Calculated properties

We ran DFT-PBE on the (112̄0) face of ordered In₀.₅Al₀.₅N (R3m) (9.9 Å film) (remark: doubtful: it includes the strain energy of another functional's geometry) and found that its surface energy is 1.33 J/m^2.